{"formula": "hexagonal Ba₃MgPt₂O₉", "sg": "P6₃/mmc", "xc": "r2SCAN meta-GGA", "plasma frequency ωp [eV]": 1.07, "Fermi-surface rms average of vF [×10⁵ m/s]": 1.31, "bulk resistivity × electron mean free path [×10⁻¹⁶ Ω m²]": 61.6, "lowest plasma frequency ωp [eV]": 0.82, "maximum Drude plasma frequency [eV]": 1.46, "electrical resistivity times electron mean free path (ρ·λ) for transport along the best axis [×10⁻¹⁶ Ω m²]": 37.0}
{"formula": "orthorhombic Cs₂MnTe₂", "sg": "Ibam", "xc": "r2SCAN+rVV10", "density ρ [g/cm³]": 4.47}
{"formula": "orthorhombic Nd₃Co₃Ga", "sg": "Cmcm", "xc": "r2SCAN meta-GGA", "remark": "metallic, and in good metals electrons carry most of the heat", "ratio of bulk modulus to shear modulus": 3.78, "longitudinal wave speed cL [km s⁻¹]": 3.49, "transverse wave speed cT [km s⁻¹]": 1.54, "average sound velocity [km s⁻¹]": 1.74, "θD [K]": 188, "minimal lattice thermal conductivity (k_min) [W m-1 K-1]": 0.48}
{"formula": "tetragonal Ba₂Pd₄CuSb₃", "sg": "P4̄m2", "xc": "r2SCAN meta-GGA", "formation energy [eV per atom]": -0.75}
{"formula": "monoclinic TlBiO₂", "sg": "C2/c", "xc": "r2SCAN+rVV10", "bulk elastic modulus [GPa]": 27}
{"formula": "tetragonal ScTiAu₄Ga₂", "sg": "P4/mmm", "xc": "r2SCAN meta-GGA", "⟨q_Bader⟩(Sc) [e]": 1.65, "⟨q_Bader⟩(Ti) [e]": 1.55, "⟨q_Bader⟩(Au) [e]": -1.02, "⟨q_Bader⟩(Ga) [e]": 0.44}
{"formula": "monoclinic Au₃InGaSn", "sg": "P2₁/m", "xc": "r2SCAN meta-GGA", "energy width ΔE of the hyperbolic window [eV]": 0.00, "mean interband ε″ (800–2500 nm)": 69}
{"formula": "InPuSnBr6", "sg": "P-31c", "xc": "r2SCAN+rVV10", "spontaneous magnetization [T]": 0.18}
{"formula": "double perovskite Ca₂InNbO₆", "xc": "GW (G0W0@r2SCAN)", "theoretical energy band gap [eV]": 5.53}
{"formula": "hexagonal Y₃Rh₉Sn₃B₂", "sg": "P6̄2m", "xc": "r2SCAN meta-GGA", "theoretical energy band gap [eV]": 0.00}
{"formula": "tetragonal Mg₂Au₂In", "sg": "P4/mbm", "xc": "r2SCAN meta-GGA", "remark": "metallic, and in good metals electrons carry most of the heat", "ratio of bulk modulus to shear modulus": 2.69, "longitudinal wave speed cL [km s⁻¹]": 3.53, "transverse wave speed cT [km s⁻¹]": 1.76, "average sound velocity [km s⁻¹]": 1.97, "θD [K]": 218, "minimal lattice thermal conductivity (k_min) [W m-1 K-1]": 0.54}
{"formula": "orthorhombic CaPd₅Au₇", "sg": "Imm2", "xc": "r2SCAN meta-GGA", "⟨q_Bader⟩(Ca) [e]": 1.53, "⟨q_Bader⟩(Pd) [e]": -0.04, "⟨q_Bader⟩(Au) [e]": -0.19}
{"formula": "tetragonal Eu₂CdZn", "sg": "P4/mmm", "xc": "r2SCAN meta-GGA", "ε1 at 633 nm": -3.1, "absorptive part ε2 of the complex permittivity for 633 nm light": 10}
{"formula": "BaGeB2Se6", "sg": "P1", "xc": "r2SCAN meta-GGA", "⟨q_Bader⟩(Ba) [e]": 1.52, "⟨q_Bader⟩(Ge) [e]": 0.96, "⟨q_Bader⟩(B) [e]": 0.80, "⟨q_Bader⟩(Se) [e]": -0.68}
{"formula": "cubic AuBi₂", "sg": "Fm3̄m", "xc": "r2SCAN+rVV10", "450 nm reflectance [%]": 70, "550 nm reflectance [%]": 73, "633 nm reflectance [%]": 67, "650 nm reflectance [%]": 65}
{"formula": "hexagonal ZrNbGaC", "sg": "P6̄m2", "xc": "r2SCAN meta-GGA", "formation energy [eV per atom]": -0.72}
{"formula": "tetragonal La₂MnIr₄Ga₃", "sg": "P4̄m2", "xc": "r2SCAN meta-GGA", "rigidity modulus [GPa]": 42.2, "Young's modulus E [GPa]": 115, "negative ratio of transverse to axial strain": 0.36, "density ρ [g/cm³]": 11.5, "K [GPa]": 140, "Ranganathan–Ostoja-Starzewski anisotropy index": 0.22}
{"formula": "Rb2LaYSe4", "sg": "P2/m", "xc": "HSE06 hybrid DFT", "theoretical energy band gap [eV]": 2.84}
{"formula": "cubic MgHfCo₂", "sg": "Fm3̄m", "xc": "r2SCAN meta-GGA", "450 nm reflectance [%]": 50, "550 nm reflectance [%]": 49, "633 nm reflectance [%]": 51, "650 nm reflectance [%]": 51}
{"formula": "orthorhombic Y₃Rh₂Sn₃", "sg": "Cmcm", "xc": "r2SCAN meta-GGA", "imaginary part of the interband dielectric function at 0.5 eV": 50, "imaginary part of the interband dielectric function at 0.75 eV": 32, "imaginary part of the interband dielectric function at 1 eV": 24, "imaginary part of the interband dielectric function at 1.25 eV": 24, "imaginary part of the interband dielectric function at 1.5 eV": 18, "imaginary part of the interband dielectric function at 2 eV": 13}
{"formula": "rhombohedral PbFeO₃", "sg": "R3̄", "xc": "r2SCAN+U", "Fe-projected spin moment magnitude from a calculation with spin-orbit coupling [Bohr magnetons]": 3.92, "net spin magnetic moment including spin–orbit interaction [μB per formula unit]": 4.10}
{"formula": "Cs2HgTeBr6", "sg": "Fm-3m", "xc": "r2SCAN+rVV10", "imaginary part of the interband dielectric function at 3 eV": 2.7, "imaginary part of the interband dielectric function at 5 eV": 1.2}
{"formula": "monoclinic Li₂AgI₃", "sg": "Cc", "xc": "r2SCAN+rVV10", "occupation n_4d per Ag atom": 10, "silver 4d band centre (filled states only, valence band top at zero) [eV]": -2.45, "occupation n_5p per I atom": 5.6, "iodine 5p band centre (filled states only, valence band top at zero) [eV]": -1.77}
{"formula": "triclinic C₁₀H₁₀MnN₈O₆", "sg": "P1̄", "xc": "r2SCAN+rVV10", "Mn atomic magnetic moment μ(Mn) [Bohr magnetons]": 4.23}
{"formula": "TbCo2In", "sg": "Pmma", "xc": "r2SCAN meta-GGA", "occupation n_5d per Tb atom": 2.3, "occupied Tb 5d band center relative to the Fermi level [eV]": -2.46, "occupation n_3d per Co atom": 7.7, "occupied Co 3d band center relative to the Fermi level [eV]": -2.74, "occupation n_5s per In atom": 1.2, "occupied In 5s band center relative to the Fermi level [eV]": -6.17}
{"formula": "monoclinic C₁₀H₁₁Cl₂NO₂", "sg": "Pc", "xc": "r2SCAN+rVV10", "⟨q_Bader⟩(C) [e]": 0.04, "⟨q_Bader⟩(H) [e]": 0.07, "⟨q_Bader⟩(O) [e]": -0.48, "⟨q_Bader⟩(N) [e]": 0.38, "⟨q_Bader⟩(Cl) [e]": -0.30}
{"formula": "triclinic AgCo₂F₁₂", "sg": "P1̄", "xc": "r2SCAN+U+rVV10", "E_VBM − E_VBM(opposite spin) [eV]": 0.06, "CBM offset between the two spin channels [eV]": 0.17}
{"formula": "monoclinic Zr(C₂O₄)(OH)₂", "sg": "C2/c", "xc": "r2SCAN meta-GGA", "bulk elastic modulus [GPa]": 63}
{"formula": "cubic Pd₄InSn₁₂", "sg": "Im3̄", "xc": "r2SCAN meta-GGA", "N(EF) [per eV per atom]": 0.38}
{"formula": "Cs2AgP", "sg": "Cmcm", "xc": "r2SCAN with spin–orbit coupling", "hole-band spin splitting [meV]": 0.00, "linear spin-splitting coefficient for holes [eV Å]": 0.00, "conduction band spin-splitting energy [meV]": 0.00, "spin-splitting coefficient αCB [eV Å]": 0.00}
{"formula": "rhombohedral Na₂Pb(OH)₆", "sg": "R3̄", "xc": "r2SCAN+rVV10", "formation energy [eV per atom]": -1.27}
{"formula": "triclinic C₄H₁₄N₃O₁₂S₂Tb", "sg": "P1̄", "xc": "r2SCAN+rVV10", "avg. Bader vol. (N) [Å^3]": 5.8, "avg. Bader vol. (H) [Å^3]": 5.4, "avg. Bader vol. (Tb) [Å^3]": 13.1, "avg. Bader vol. (C) [Å^3]": 10.8, "avg. Bader vol. (O) [Å^3]": 15.6, "avg. Bader vol. (S) [Å^3]": 15.6}